Calculated properties

FeGa2Al6 [P-62m], spins parallel by r2SCAN meta-GGA -> mean density of states in a window of roughly ±0.4 eV centred on EF 0.290 states/eV per atom, spin polarisation of the electronic states near the Fermi level 3.58 %, maximum local spin moment 0.880 μ_B
Ga2NiCo [P4/mmm], P4/mmm order with 33% unlike pairs by HSE06 hybrid DFT (remark: doubtful: the cells may be in different spin or electronic states, so their differences needn't come from the stated change) -> mean density of states in a window of roughly ±0.4 eV centred on EF 0.221 states/eV per atom